a-InGaZnO₄ (low density, 5.24 g/cc), Zn atom (bonded to 4 O; 1.81 Å from the defect) at an O vacancy (charge +2; the missing O was bonded to 2 Ga and 2 Zn; nearest metals Zn at 1.8 Å, Zn at 2.5 Å, Ga at 2.5 Å, Ga at 2.6 Å and Zn at 3.5 Å) / DFT (r2SCAN) (remark: not checked against measurements; a learned potential made the glass; includes a lasting rearrangement of the glass; without the cell's charged background, about 0.2 eV higher per unit of positive charge; with the core hole its sign may differ) / initial-state Zn 1s binding-energy shift (relative to its element's mean in the defect-free film) 0.42 eV / initial-state Zn 1s binding-energy shift (relative to the same atom without the defect) -0.26 eV
amorphous gallium-zinc oxide (1:5 Ga:Zn), Zn atom (bonded to 3 O; to 4 O without the defect; 1.89 Å from the defect) at an O vacancy (charge +2; the missing O was bonded to 4 Zn; nearest metals Zn at 1.9 Å, Zn at 2.4 Å, Zn at 2.7 Å, Zn at 2.8 Å and Ga at 3.1 Å) / DFT (r2SCAN) (remark: not checked against measurements; a learned potential made the glass; includes a lasting rearrangement of the glass; without the cell's charged background, about 0.2 eV higher per unit of positive charge; with the core hole its sign may differ) / initial-state Zn 1s binding-energy shift (relative to its element's mean in the defect-free film) 1.39 eV / initial-state Zn 1s binding-energy shift (relative to the same atom without the defect) 0.79 eV
amorphous In-Ga-Zn oxide (In:Ga:Zn = 1:2:1), Zn atom (bonded to 4 O; 2.47 Å from the defect) at interstitial H (charge -1; as a hydroxyl; nearest metals Ga at 2.4 Å, Zn at 2.5 Å, Zn at 2.5 Å, In at 2.6 Å and Ga at 2.8 Å) / DFT (r2SCAN) (remark: not checked against measurements; a learned potential made the glass; metals trap two of the electrons, and in HSE06 such forms are almost never as stable as charge +1; without the cell's charged background, about 0.2 eV higher per unit of positive charge; with the core hole its sign may differ) / initial-state Zn 1s binding-energy shift (relative to its element's mean in the defect-free film) 0.29 eV / initial-state Zn 1s binding-energy shift (relative to the same atom without the defect) -0.03 eV
amorphous phase of In-Ga-Zn-O with 3:1:2 cation stoichiometry, Zn atom (neighbours O at 1.92, 1.98, 2.01 and 2.03 Å; nearest metal Ga at 3.00 Å; 2.03 Å from the defect) at an O vacancy (charge +2; the missing O was bonded to 2 In and 1 Zn; nearest metals Zn at 2.0 Å, In at 2.3 Å, In at 2.6 Å, Ga at 3.2 Å and Zn at 3.3 Å) / DFT (r2SCAN) (remark: not checked against measurements; a learned potential made the glass; without the cell's charged background, about 0.2 eV higher per unit of positive charge; with the core hole its sign may differ) / initial-state Zn 1s binding-energy shift (relative to its element's mean in the defect-free film) 0.53 eV / initial-state Zn 1s binding-energy shift (relative to the same atom without the defect) 0.98 eV
amorphous phase of In-Ga-Zn-O with 1:1:2 cation stoichiometry, Zn atom (bonded to 4 O; 2.58 Å from the defect) at interstitial H (charge -1; as a hydroxyl; nearest metals Zn at 2.3 Å, Zn at 2.5 Å, Zn at 2.6 Å, In at 2.9 Å and Zn at 2.9 Å) / DFT (r2SCAN) (remark: not checked against measurements; a learned potential made the glass; it may ionize in a larger cell; metals trap two of the electrons, and in HSE06 such forms are almost never as stable as charge +1; includes a lasting rearrangement of the glass; without the cell's charged background, about 0.2 eV higher per unit of positive charge; with the core hole its sign may differ) / initial-state Zn 1s binding-energy shift (relative to its element's mean in the defect-free film) 0.04 eV / initial-state Zn 1s binding-energy shift (relative to the same atom without the defect) 0.26 eV
amorphous indium-zinc oxide (1:3 In:Zn), Zn atom (bonded to 4 O; 3.57 Å from the defect) at interstitial H (charge -1; as H on metal; nearest metals Zn at 1.7 Å, Zn at 1.7 Å, Zn at 2.6 Å, In at 3.0 Å and Zn at 3.1 Å) / DFT (r2SCAN) (remark: not checked against measurements; a learned potential made the glass; usually not the lowest form at this charge; includes a lasting rearrangement of the glass; without the cell's charged background, about 0.2 eV higher per unit of positive charge; with the core hole its sign may differ) / initial-state Zn 1s binding-energy shift (relative to its element's mean in the defect-free film) -0.44 eV / initial-state Zn 1s binding-energy shift (relative to the same atom without the defect) -0.01 eV
amorphous indium-zinc oxide (1:2 In:Zn), Zn atom (bonded to 4 O; 3.92 Å from the defect) at an O vacancy holding two H (charge 0; as two H on metals; the missing O was bonded to 4 In; nearest metals In at 2.3 Å, In at 2.6 Å, In at 2.6 Å, In at 2.8 Å and Zn at 3.0 Å) / DFT (r2SCAN) (remark: not checked against measurements; a learned potential made the glass; with the core hole its sign may differ) / initial-state Zn 1s binding-energy shift (relative to its element's mean in the defect-free film) 0.04 eV / initial-state Zn 1s binding-energy shift (relative to the same atom without the defect) -0.22 eV
amorphous phase of In-Ga-Zn-O with 2:1:2 cation stoichiometry, Zn atom (bonded to 4 O; 3.05 Å from the defect) at interstitial H (charge +1; as a hydroxyl; nearest metals Zn at 2.5 Å, Zn at 2.6 Å, In at 2.8 Å, Zn at 2.9 Å and Zn at 3.0 Å) / DFT (r2SCAN) (remark: not checked against measurements; a learned potential made the glass; without the cell's charged background, about 0.2 eV higher per unit of positive charge; with the core hole its sign may differ) / initial-state Zn 1s binding-energy shift (relative to its element's mean in the defect-free film) 0.00 eV / initial-state Zn 1s binding-energy shift (relative to the same atom without the defect) 0.04 eV